Simulation summary

With MACE-MPA-0 (machine-learned potential), we obtain for Ba3Lu4O9 (R3) (-1.2% biaxial strain in the (10-10) plane) an elastic strain energy of 3.142 meV per atom and an average of the two in-plane principal stresses (tension taken as positive) of -2.584 GPa. Calculations on 3R-MoS2 (R3m) (-1% uniaxial strain along [1-100]) with LDA+SOC yield an elastic strain energy of 1.210 meV per atom and a uniaxial stress (+ tensile, − compressive) of -2.302 GPa. With GFN1-xTB (tight binding), we obtain for α-Sn (Fd-3m) (+2.25% shear strain between [110] and [001]) an elastic strain energy of 1.675 meV per atom and a shear stress τ of 0.642 GPa. With rev-vdW-DF2, we obtain for HfS2 (R-3m) (-0.5% uniaxial strain along [0001]) an elastic strain energy of 0.116 meV per atom and a uniaxial stress (+ tensile, − compressive) of -0.179 GPa. Calculations on InGaSSe (Cm) (-2.25% biaxial strain in the (001) plane, other dimensions held) with r2SCAN+D3(BJ) yield an elastic strain energy of 11.57 meV per atom and an average of the two in-plane principal stresses (tension taken as positive) of -3.516 GPa. Calculations on GaAl5SbAs5 (P3m1) (-1.5% biaxial strain in the (0001) plane) with DFT (r2SCAN) yield an elastic strain energy of 5.667 meV per atom and an average of the two in-plane principal stresses (tension taken as positive) of -2.591 GPa. With r2SCAN+rVV10, we obtain for HgGeS (P3m1) (-1.2% biaxial strain in the (0001) plane) an elastic strain energy of 1.617 meV per atom and an average of the two in-plane principal stresses (tension taken as positive) of -0.894 GPa. With r2SCAN+D3(BJ), we obtain for Zn2SiGeSe6 (R3) (+0.75% uniaxial strain along [0001]) an elastic strain energy of 0.137 meV per atom and a uniaxial stress (+ tensile, − compressive) of 0.262 GPa. Calculations on Cu2HgSnTe4 (I-42m) (+2.25% biaxial strain in the (001) plane) with r2SCAN+D3(BJ)-ATM yield an elastic strain energy of 4.957 meV per atom and an average of the two in-plane principal stresses (tension taken as positive) of 1.155 GPa. With PET-OMat-S (machine-learned potential), we obtain for CsCl-type MnPd (+1% biaxial strain in the (110) plane) (remark: not the ground state) an elastic strain energy of 1.886 meV per atom and an average of the two in-plane principal stresses (tension taken as positive) of 1.952 GPa. With PBEsol+D3, we obtain for wurtzite GaN (-1.2% uniaxial strain along [1-100]) an elastic strain energy of 1.367 meV per atom and a uniaxial stress (+ tensile, − compressive) of -3.263 GPa. With PET-OMat-S (machine-learned potential), we obtain for Cs4BaSr3Bi4 (I-42m) (-0.8% biaxial strain in the (001) plane) an elastic strain energy of 0.426 meV per atom and an average of the two in-plane principal stresses (tension taken as positive) of -0.164 GPa. Calculations on hexagonal-diamond Ge (-1% uniaxial strain along [1-100]) with DFT (LDA) yield an elastic strain energy of 0.925 meV per atom and a uniaxial stress (+ tensile, − compressive) of -1.312 GPa. With PET-MAD-S 1.6 (machine-learned potential), we obtain for Ba2Tl2O5 (Ima2) (-2.4% biaxial strain in the (001) plane) an elastic strain energy of 9.223 meV per atom and an average of the two in-plane principal stresses (tension taken as positive) of -3.445 GPa. With DFT (LDA), we obtain for Mg2SiO4 (Fd-3m) (+1.5% uniaxial strain along [111]) an elastic strain energy of 1.917 meV per atom and a uniaxial stress (+ tensile, − compressive) of 4.917 GPa. With optB88-vdW, we obtain for GaAl3AsSb3 (P3m1) (+1.2% uniaxial strain along [0001]) an elastic strain energy of 1.343 meV per atom and a uniaxial stress (+ tensile, − compressive) of 1.212 GPa. Calculations on cristobalite-type PNO (I2_12_12_1) (-2% biaxial strain in the (010) plane) with PET-MAD-S 1.6 (machine-learned potential) yield an elastic strain energy of 5.867 meV per atom and an average of the two in-plane principal stresses (tension taken as positive) of -3.983 GPa. Calculations on Ca4AsSeSCl (I-4m2) (+1% uniaxial strain along [100], other dimensions held) with DFT (PBEsol) yield an elastic strain energy of 0.863 meV per atom and a uniaxial stress (+ tensile, − compressive) of 1.112 GPa. Calculations on MgAl2O4 spinel (-2% biaxial strain in the (110) plane) with rigid-ion Morse (force field) yield an elastic strain energy of 8.621 meV per atom and an average of the two in-plane principal stresses (tension taken as positive) of -7.328 GPa. Calculations on Co2ZrGe2 (I4/mmm) (+1.6% biaxial strain in the (110) plane) with PET-OMat-S (machine-learned potential) yield an elastic strain energy of 6.810 meV per atom and an average of the two in-plane principal stresses (tension taken as positive) of 4.567 GPa. With HISS+SOC, we obtain for Pb3Sn3S2Se4 (P-3m1) (+1.5% uniaxial strain along [1-100]) an elastic strain energy of 1.602 meV per atom and a uniaxial stress (+ tensile, − compressive) of 0.793 GPa. Calculations on Sr3CaO4 (Pm-3m) (-0.5% uniaxial strain along [001]) with mBEEF yield an elastic strain energy of 0.243 meV per atom and a uniaxial stress (+ tensile, − compressive) of -0.924 GPa. With DFT (r2SCAN), we obtain for B2NP (R3m) (+4.5% biaxial strain in the (10-10) plane, other dimensions held) an elastic strain energy of 59.62 meV per atom and an average of the two in-plane principal stresses (tension taken as positive) of 21.97 GPa. Calculations on ZrTi2Pt3Si3 (P3m1) (+1% biaxial strain in the (0001) plane) with SCAN+rVV10 yield an elastic strain energy of 3.353 meV per atom and an average of the two in-plane principal stresses (tension taken as positive) of 3.188 GPa.